First-principles data

With r2SCAN ΔSCF, we obtain for an O atom (neighbours Zn at 1.92 Å (which has 4 O), In at 2.04 Å (4 O), In at 2.11 Å (5 O); 3.0 Å from the defect) at an O vacancy (charge 0; the missing O was bonded to 2 In and 1 Ga; nearest metals Ga at 1.6 Å, In at 1.8 Å, In at 2.4 Å, Ga at 3.4 Å and In at 3.6 Å) in low-density amorphous InGaZnO₄ (4.75 g/cm³) (remark: not checked against measurements; a learned potential made the glass) an O 1s BE shift vs. mean O BE of the defect-free film of -0.10 eV.
Calculations on an O atom (in C6H20HfN3O3Zr; bonded to Zr and Hf) of the adsorbed product of the step Zr-O-H* + Hf(NMe2)4 → Zr-O-Hf(NMe2)3* + HNMe2 (earlier: ZrCl4 binds at O-H and loses Cl as HCl, then H2O replaces the grafted group's Cl with OH, releasing HCl (three times)) on OH-terminated α-cristobalite SiO₂(101) bearing 4.9 single Si–OH groups per square nanometer (θ = 0.61 nm⁻²) with PBEsol ΔSCF on r2SCAN+rVV10 geometries (remark: not checked against measurements; the product may have lower forms) yield an O 1s chemical shift referenced to the oxygen atom bonded to 2 H in the free H₂O molecule of -4.21 eV.